First-principles data

[PBE] tetragonal PbTiO3 [P4mm], -0.5% biaxial strain in the (001) plane: lattice parameter a = 3.823 Å, lattice parameter c = 4.809 Å, mass per unit volume = 7.161 g/cm^3, average nearest-neighbor distance = 1.991 Å, distance from lead to the closest atom in its first coordination shell = 2.486 Å, longest Pb bond length in the first coordination shell = 2.486 Å; vs measured: unstrained PbTiO3 (P4mm): density = 7.9 g/cm³ (single crystal); unstrained PbTiO3 (tetragonal, P4mm): a = 3.902, c = 4.147 Å
[PBE] LaAgO2 [R-3m]: lattice parameter a = 3.844 Å, lattice parameter c = 18.54 Å, mass per unit volume = 5.854 g/cm^3, average nearest-neighbor distance = 2.152 Å
[PBE] TiTaSiGe [Pmmm]: lattice parameter a = 3.611 Å, lattice parameter b = 4.665 Å, lattice parameter c = 7.574 Å, mass per unit volume = 8.578 g/cm^3, average nearest-neighbor distance = 2.602 Å, distance from titanium to the closest atom in its first coordination shell = 2.585 Å
[PBE] ordered Hf0.5Zr0.5GeO4 [I-4], -3% biaxial strain in the (001) plane: lattice parameter a = 4.752 Å, lattice parameter c = 10.95 Å, mass per unit volume = 7.292 g/cm^3, average nearest-neighbor distance = 1.825 Å, distance from zirconium to the closest atom in its first coordination shell = 2.099 Å, longest Zr bond length in the first coordination shell = 2.313 Å